Calculated properties

Calculations on outward hopping of N atoms at the IrAl(110) surface with Al/Ir termination (least strongly bound atom of the N adlayer (5.9 nm⁻², 3 per cell), from its lowest-energy site within 2.15 Å below the surface to its lowest-energy adsorption site, other adatoms remaining on the surface) with RPBE on rescaled rev-vdW-DF2 geometries (remark: not checked against measurements; the layer reconstructs the surface, and other reconstructions may be lower; a lower route may have been missed; the saddle leads to a state with another adatom moved) yield an overall barrier (without zero-point energy) of 0.59 eV.
Calculations on O atoms randomly occupying interstitial sites in dicobalt silicide (#62) (6.2 per 100 host sites, ferromagnetic initial configuration, static lattice, directionally averaged, two-current model) with PBEsol + Kubo-Greenwood (remark: not checked against measurements; may be somewhat high, as the method gives the perfect crystal a resistivity too; spin mixing could raise it; unreliable and perhaps mostly an artifact, as the method gives even the perfect crystal a sizable resistivity; the host has few or slow carriers, so it may be off severalfold; any ferromagnetism of this host is weak, and may not be real) yield a residual resistivity of 163 μΩ cm and a residual resistivity per defect concentration of 26 μΩ cm per % of sites.
With r²SCAN with semicore states, we obtain for a Ga atom (bonded to 4 O at 1.79 to 1.92 Å) in In-Ga-O in the amorphous phase (In:Ga at. ratio 2:1) (pristine, quenched model 5) (remark: such values missed their lab check; a learned potential made the glass) a quadrupole coupling C_Q of ⁷¹Ga of -16.4 MHz.
Calculations on cobalt metal (#225) (sheared along [-1-12] on (111), cell otherwise free to relax) with DFT-PBEsol (remark: past the first instability in PBEsol) yield a volume change (at 17.5% shear strain) of 1.4 %, a volume change (at 21% shear strain) of 2.1 %, a volume change (at 24.5% shear strain) of 3.0 %, a volume change (at 28% shear strain) of 4.0 % and a volume change (at 31.5% shear strain) of 4.8 %.
With RPBE//r²SCAN+rVV10, we obtain for the reaction Ga-O-H* + LaCp3 → Ga-O-La(C5H5)2* + CpH (next cycle's ligand exchange; following O-H* + GaMe3 → O-GaMe2* + CH4 and then O-GaMe2* + H2O → O-GaMe(OH)* + CH4 and then O-GaMe(OH)* + H2O → O-Ga(OH)2* + CH4; the grafted Ga is bonded to one O and one OH of the surface) on hydroxylated α-cristobalite SiO2(101) (single silanols, 4.9 OH/nm²) (in-plane supercell area of 1.63 nm²) (remark: not checked against measurements; the reference surface relaxed to a lower form; the starting fragment isn't quite the equation's) an adsorption energy before reaction (negative if bound) of -0.09 eV, a reaction energy (from the separated reactants to the separated products) of -0.42 eV, a reaction energy (from the separated reactants to the adsorbed products, before desorption) of -0.15 eV and a desorption energy of the gaseous product of -0.27 eV.
With harmonic transition-state theory on optB88-vdW//rev-vdW-DF2, we obtain for the surface reaction Si3H8(ads) + F(ads) → SiH3SiH2SiH2(ads) + HF(ads) on Si-terminated HfSi(210) (lattice parameters b < c < a) (remark: the same calculation in rev-vdW-DF2 missed its lab check on barriers; an adsorbate has partly split; the barrier may be too low, as DFT didn't follow the whole path) a log10 of the forward rate constant in s⁻¹ (200 °C, per site at unit coverages) of -6.1, a log10 of the forward rate constant in s⁻¹ (300 °C, per site at unit coverages) of -2.7, a log10 of the forward rate constant in s⁻¹ (400 °C, per site at unit coverages) of -0.4 and a log10 of the backward rate constant in s⁻¹ (300 °C, per site at unit coverages) of 8.0.
With DFT (LDA), we obtain for perovskite-type BaTiO3 with 2 In on the Ti sublattice and 1 vacancy on the O sublattice per 8 formula units (stress-free P1 cell, most stable ordering found, pseudocubic frame with a ≤ b ≤ c) (remark: the same calculation in r2SCAN+rVV10 missed its lab check; the cell is polar, so this may be a frozen ferroelectric's response) a soft-mode frequency along a of 151 cm-1, a soft-mode frequency along b of 210 cm-1, a soft-mode frequency along c of 103 cm-1, a soft-mode share of the ionic permittivity along a of 0.12, a soft-mode share of the ionic permittivity along b of 0.32 and a soft-mode share of the ionic permittivity along c of 0.13.
With DFT-r2SCAN, we obtain for the nearest metal to an H on metal at interstitial H (charge -1) in amorphous oxide with a metal composition of In:Ga:Zn = 3:1:1 (remark: such values missed their lab check, which had only other elements; a learned potential made the glass; some sites aren't minima in HSE06; some sites include a lasting rearrangement of the glass; most sites probably have a lower form) a size of the quadrupole coupling C_Q of ¹¹⁵In (mean over 18 sites where that is In) of 271 MHz, a size of the quadrupole coupling C_Q of ¹¹⁵In (lowest of 18 sites where that is In) of 129 MHz, a size of the quadrupole coupling C_Q of ¹¹⁵In (highest of 18 sites where that is In) of 434 MHz, a scatter (1σ) of the size of the quadrupole coupling C_Q of ¹¹⁵In (over 18 sites where that is In) of 81 MHz, a size of the quadrupole coupling C_Q of ¹¹⁵In (mean over the 4 sites where it's bonded to 4 O and 1 H) of 264 MHz and a size of the quadrupole coupling C_Q of ¹¹⁵In (mean over the 14 sites where it's bonded to 5 O and 1 H) of 272 MHz.
Calculations on a Ga atom (bonded to 5 O at 1.87 to 2.16 Å) in In-Ga-O in the amorphous phase (In:Ga at. ratio 1:1) (pristine, quenched model 8) with LAK on r²SCAN geometries (remark: such values missed their lab check; a learned potential made the glass) yield a quadrupole coupling C_Q of ⁷¹Ga of -17.4 MHz.
Calculations on the (Mg_Ga + Hf_Ga) pair at the 180° (21-30) DW in wz-GaN (IDB*-type boundary kinked every 2½ cells, advancing by displacement of its kinks, defect in the 0 charge state occupying (0.333, 0.667, 0) and (-0.667, -0.333, 0) of the non-polar parent structure's cell, 87 Å² of wall per defect) with r²SCAN on r²SCAN+rVV10 geometries (remark: not checked against measurements) yield a binding energy to the wall (positive if they attract) of 0.128 eV and a size of its energy difference between the two domains of 0.000 eV.
Calculations on the reaction Co(acac)2* → Co(CH3C(O)CHC(CH2)O)(acac)* + H* on Co/Si-terminated CoSi(100) precovered with 1.9 acac per nm² (1.56 nm² cell, acac: acetylacetonate) with rev-vdW-DF2 (remark: this method missed its lab check on clean surfaces' barriers; any barrier to entering the layer is left out) yield an energy of the transition state relative to the gas-phase reactant of 0.19 eV.
Calculations on ZnSe (F-43m) at 6.25% Li occupancy of the Zn site (1.4×10²¹ Li atoms per cm³) (periodic arrangement of neutral dopant atoms, cell size and shape as in the undoped r2SCAN bulk) with DFT-r2SCAN (remark: the same calculation in HSE06 missed its lab check) yield a change from spin-orbit coupling in the optical effective mass (undoped host with as many holes in rigid bands) of 26 %.
With rev-vdW-DF2, we obtain for an ordered monolayer of the carboxylic acid C5H10O2 (R-COOH → RCOO* + ½ H2, R = butyl) on bare β-Mo2N(001) (5.54 molecules per nm², 1 per cell) (remark: not checked against measurements; r2SCAN+rVV10's magnetism here may be an artefact) a work function of the uncoated surface of 4.14 eV.
With PBE0-D3(BJ) on r²SCAN+rVV10 geometries, we obtain for the reaction Mg-O + HF → Mg-F + H-O of one molecule with one Mg-O bond in amorphous MgAl2O4 (at one 2.09 Å bond picked as typical, with the attacked Mg bonded to 4 O, and the leaving O to 2 Al and 2 Mg at angles of 84°, 102° and 129° to the bond) (remark: the same calculation in r2SCAN+rVV10 missed its lab check on reaction energies; a learned potential made the glass; other bonds change too; the search is unsure in glasses with a metal; the molecule falls apart with no barrier) a reaction energy (from the free gas and the empty glass, negative if favourable) of -0.83 eV.
With HSE06 on r²SCAN geometries, we obtain for InN (P63mc) with Si on 6.25% of the In sites (2.0×10²¹ cm⁻³) (periodic array of neutral dopants, at the undoped r2SCAN lattice, no spin-orbit coupling) (remark: not checked against measurements) a Fermi level above the conduction band edge of 2.057 eV.
Calculations on a random atom in amorphous oxide with a metal composition of In:Ga:Zn = 2:1:2 (no defects introduced) with r²SCAN ΔSCF (remark: not checked against measurements; a learned potential made the glass) yield a core-level O 1s binding-energy shift (relative to its element's mean in the defect-free film, mean over the 3 sites where it's bonded to 2 In and 2 Ga) of 0.24 eV, a core-level O 1s binding-energy shift (relative to its element's mean in the defect-free film, mean over the 5 sites where it's bonded to 2 In, 1 Ga and 1 Zn) of 0.10 eV, a core-level O 1s binding-energy shift (relative to its element's mean in the defect-free film, mean over the 8 sites where it's bonded to 2 In and 2 Zn) of -0.09 eV, a core-level O 1s binding-energy shift (relative to its element's mean in the defect-free film, mean over the 7 sites where it's bonded to 3 In and 1 Zn) of -0.07 eV, a core-level O 1s binding-energy shift (relative to its element's mean in the defect-free film, mean over the 6 sites where it's bonded to 1 In, 1 Ga and 1 Zn) of -0.15 eV and a core-level O 1s binding-energy shift (relative to its element's mean in the defect-free film, mean over the 3 sites where it's bonded to 1 In, 1 Ga and 2 Zn) of 0.14 eV.
Calculations on gaseous IrMe(CO) (name: carbonyl(methyl)iridium) with G0W0@ωB97X-D3(BJ)//ωB97X-D3(BJ) (remark: not checked against measurements) yield a binding energy of occupied level 7 (counted from the highest, with levels of like energy grouped) of 14.4 eV, a binding energy of occupied level 8 (counted from the highest, with levels of like energy grouped) of 15.3 eV, a binding energy of occupied level 9 (counted from the highest, with levels of like energy grouped) of 16.0 eV, a binding energy of occupied level 10 (counted from the highest, with levels of like energy grouped) of 18.8 eV, a binding energy of occupied level 11 (counted from the highest, with levels of like energy grouped) of 22.3 eV and a binding energy of occupied level 12 (counted from the highest, with levels of like energy grouped) of 34.0 eV.
With DFT-r2SCAN, we obtain for an In atom (neighbours O at 2.03, 2.03, 2.13, 2.14 and 2.63 Å; nearest metal In at 3.36 Å; 5.6 Å from the defect) at an O vacancy holding one H (charge 0; as H on metal; the missing O was bonded to 2 Ga and 1 Zn; nearest metals Ga at 1.8 Å, Ga at 1.8 Å, In at 3.0 Å, Zn at 3.1 Å and Zn at 4.0 Å) in amorphous InGaZnO4 of low density (5.24 g/cm³) (remark: not checked against measurements; a learned potential made the glass; this method's Ga and In couplings were 30 to 70% too small in two measured radicals; the isotropic part lacks core polarization; this form is never the stable one in HSE06) an isotropic ¹¹⁵In hyperfine coupling of 38.3 MHz, a principal ¹¹⁵In hyperfine value (smallest in size) of 37.0 MHz, a principal ¹¹⁵In hyperfine value (middle in size) of 37.9 MHz and a principal ¹¹⁵In hyperfine value (largest in size) of 40.0 MHz.
Calculations on a C atom (in C8H26N4Zr; bonded to 3 H and N; one of 8 alike) of reacted Zr(NMe2)4 (turned into C8H26N4Zr (with H2 from the slab, on O)) on hydroxylated monoclinic HfO2(001), with 7.6 bridging OH per nm² (coverage 0.95 per nm²) with PBEsol ΔSCF on r²SCAN+rVV10 geometries (remark: not checked against measurements; other products may be lower) yield a core-level C 1s binding-energy shift (relative to C bonded to 3 H and N in gaseous Zr(NMe2)4, a mean over 8 such atoms) of 0.31 eV.
With r²SCAN-D4//ωB97X-D3(BJ), we obtain for the reactant complex of the gas-phase ligand exchange Cu(dmap)2 + AlCl3 → Cu(dmap)Cl + Al(dmap)Cl2 (doublet; dmap: 1-dimethylamino-2-propoxide) (remark: not checked against measurements) an enthalpy at 298 K relative to the separated reactants of -243.8 kJ/mol.
With DFT-PBEsol, we obtain for polar Pca2₁ HfO2 containing Be on 3.12% of cation sites together with compensating O-site vacancies on 1.56% of O sites (in-plane lattice fixed to the polar phase's (111) plane at +2% biaxial strain, most stable orientation of this phase, one Hf31BeO63 special quasirandom structure) (remark: not checked against measurements) a shortest edge of the pseudocubic cell of 5.057 Å, a middle edge of the pseudocubic cell of 5.077 Å and a longest edge of the pseudocubic cell of 5.275 Å.
With LC-ωPBE-D3(BJ)/SMD//B3LYP-D4, we obtain for HF attack on a Si(OH)2F-OSi(OH)3 cluster representing SiO2 with Si–O bond rupture in aqueous medium (etchant 1 mol dm⁻³, 1 additional explicit solvent water, associative mechanism) (remark: this method missed its lab check) a Gibbs energy of the reactant complex relative to the separated reactants (25 °C) of 24.2 kJ/mol, a Gibbs energy of the first transition state relative to the separated reactants (Si-F forms and H transfer, 25 °C) of 48.4 kJ/mol, a Gibbs energy of the first intermediate relative to the separated reactants (adduct, 25 °C) of 36.7 kJ/mol, a Gibbs energy of the second intermediate relative to the separated reactants (adduct, 25 °C) of 23.1 kJ/mol, a Gibbs energy of the third transition state relative to the separated reactants (2 H transfers, 25 °C) of 58.4 kJ/mol and a Gibbs energy of the third intermediate relative to the separated reactants (adduct, 25 °C) of 36.8 kJ/mol.
With DFT-r2SCAN, we obtain for an O atom (bonded to 1 In, 1 Ga and 2 Zn; 3.25 Å from the defect) at an O vacancy holding one H (charge -1; as H on metal; the missing O was bonded to 1 In, 1 Ga and 1 Zn; nearest metals Zn at 1.7 Å, Ga at 1.9 Å, In at 2.6 Å, Ga at 3.0 Å and Ga at 3.4 Å) in amorphous In-Ga-Zn oxide (In:Ga:Zn = 1:2:1) (remark: not checked against measurements; a learned potential made the glass; it may ionize in a larger cell; metals trap two of the electrons, and in HSE06 such forms are almost never as stable as charge +1; without the cell's charged background, about 0.2 eV higher per unit of positive charge; with the core hole its sign may differ) an initial-state O 1s binding-energy shift (relative to its element's mean in the defect-free film) of 0.09 eV and an initial-state O 1s binding-energy shift (relative to the same atom without the defect) of -0.04 eV.
With DFT-r2SCAN, we obtain for Ru migration by the vacancy mechanism in Ti (P63/mmc) (on Ti's site, paired with a vacancy of Ti) a magnetic moment of Ru (in the lowest state) of 0 μB, a relaxation volume (in the lowest state) of -12.4 Å³ and a shortest Ru-Ti distance (in the lowest state) of 2.57 Å.